crystal	space group	functional	result
ZrHfAsP	#187	DFT (r2SCAN)	average volume per atom 19.1 Å^3/atom
Ce3Si2	P4/mbm	DFT (r2SCAN)	Js 0.094 T; DOS spin polarization at EF 29 %
YAsS	#129	DFT (r2SCAN)	Y 4d PDOS at EF (states/eV/Y atom) 0.020; As 4s PDOS at EF (states/eV/As atom) 0.027; As 4p PDOS at EF (states/eV/As atom) 0.14; S 3p PDOS at EF (states/eV/S atom) 0.008
La6Ge2AsSe3	#12	r2SCAN+rVV10	formation energy per atom -1.83 eV atom⁻¹
SrCsBrCl2	#123	hybrid DFT (HSE06)	calculated lowest direct bandgap 6.15 eV; calculated band gap including spin-orbit coupling 5.87 eV; calculated Eg^dir (with SOC) 6.03 eV
Zn3BeSe4	P-43m	r2SCAN+SOC	electronic band gap at the r2SCAN+SOC level 2.35 eV
Ta3NbFe2	P4/mmm	DFT (r2SCAN)	L* 79; colour parameter a* 3; yellowness (b*) 1; chroma C* 3
SnSr2F8	#12	DFT (r2SCAN)	DOS effective mass md* of the conduction band 0.77 m_0; conduction-band effective DOS at 300 K 1.7e+19 cm^-3; spacing of the two lowest CBs 3.81 eV; hole mass 3.1 m_0; mdh* 12 m_0; hole effective density of states (Nv) at 300 K 1e+21 cm^-3